Computed values

wz-GaN with a cation-site Sc concentration of 20.8%, fully relaxed, single Ga₃₈Sc₁₀N₄₈ SQS by GGA-PBEsol (remark: not checked against measurements) => piezoelectrically stiffened longitudinal sound velocity along the c axis 7.31 km s⁻¹
wz-Al₀.₇₅Sc₀.₂₅N with a cation-site Ga concentration of 50%, fully relaxed, single Ga₂₄Sc₁₂Al₁₂N₄₈ SQS by HSE => piezoelectrically stiffened longitudinal sound velocity along the c axis 7.93 km s⁻¹
wz-AlN with a cation-site In concentration of 16.7%, (0001) film, 0% epitaxial strain, one Al₄₀In₈N₄₈ SQS supercell by r2SCAN+rVV10 (remark: not checked against measurements) => piezoelectrically stiffened longitudinal sound velocity along the c axis 9.60 km s⁻¹
zinc- and tin-codoped wurtzite AlN, with 4.17% and 4.17% of cation sites occupied, respectively, fully relaxed, single Al₄₄Zn₂Sn₂N₄₈ SQS by r²SCAN => piezoelectrically stiffened longitudinal sound velocity along the c axis 10.48 km s⁻¹